First-principles data

We ran GGA-PBEsol on the point defect V_Ba (q = 0) in 4H-Mn2SrBaO6 (40 atoms/cell) (remark: not the ground state) and found that its total spin magnetic moment of the cell is 22 μ_B and its max. atomic spin moment m_s is 2.293 μ_B.
We ran r²SCAN on SrAl4 (I4/mmm) and found that its D(E) averaged from about 0.4 eV below to about 0.4 eV above E_F is 0.245 states/eV per atom.
We ran rSCAN on GeSiCSn (R3m, rhombohedral) and found that its D(E) averaged from about 0.4 eV below to about 0.4 eV above E_F is 0.038 states/eV per atom.
When a neutral Pb interstitial in Pb2CdS2Se (P-3m1) (24-atom cell, from the pure elements) is calculated with MACE-MPA-0 (machine-learned potential), the formation energy is 2.25 eV.
We ran PBE0@PBE on a neutral Ga-on-In antisite (site 1 of 2) in In2GaAlN4 (I-4) (32-atom cell) and found that its calculated widest gap in the density of states around E_F is 2.744 eV and its calculated gap between the highest occupied and lowest unoccupied levels is 2.744 eV.
When ZnMg3S2Se2 (Fmm2, orthorhombic) is calculated with PBEsol0 (remark: doubtful: it includes the strain energy of another functional's geometry), the alloy formation enthalpy from the P-4m2 parent compounds Zn2SSe and Mg2SSe is 7.954 meV per atom.
When Sn2CdMgO6 (Cm, monoclinic) is calculated with HSE06@PBE, the calculated energy band gap is 2.69 eV.
We ran GGA-PBE on the point defect Sb_Mo in MoWSe4 (P-6m2, hexagonal) (-1.6% (0001) epitaxial strain, dopant fraction 1/4) (remark: doubtful: it includes the strain energy of another functional's geometry) and found that its substitution energy is 5.59 eV.
We ran PET-OMAD-S (machine-learned potential) on GaAl3Sb2As2 (Cmm2, orthorhombic) and found that its bulk modulus K is 57 GPa.
When the point defect Cd_Ga in Ga2CuInO4 (P-6m2, hexagonal) (on 1 of 8 sublattice sites) is calculated with GGA-PBEsol, the lattice parameter a is 3.039 Å, the length of lattice vector c is 12.20 Å, the avg. dopant–NN distance (6 neighbors) is 2.200 Å and the ΔV_atom/V_atom is 3.288 %.
When GeHfSn2O8 (P-4m2, tetragonal) is calculated with GGA-PBEsol, the heat of formation is -1.86 eV/atom.
We ran GGA-PBEsol on CaMg3CdO5 (Imm2) and found that its m_e* is 0.32 m_e.
We ran GGA-PBEsol on a (110)-oriented surface of inverse Heusler AlCoMn2 (thickness t = 4.0 Å) and found that its E_surf is 2.78 J/m².
We ran GGA-PBE on a (001)-oriented surface of TiZr2C3 (Immm, orthorhombic) (thickness t = 4.9 Å) and found that its D(E) averaged from about 0.2 eV below to about 0.2 eV above E_F is 0.452 states/eV per atom.
We ran GGA-PBEsol on the (001) surface of MgO (Fm-3m) (4.2 Å film) and found that its E_surf is 1.01 J/m². Experimentally, it has a surface energy of 1.2 J/m² ((001) face, extrapolated to 0 K).
We ran PBE+D3(BJ) on a 2D sheet of BiSbTe3 (Cm, monoclinic) (2 monolayers) and found that its mean nearest-neighbour distance is 3.036 Å, its distance between the outermost atomic planes is 17.63 Å and its mean interlayer distance is 10.11 Å.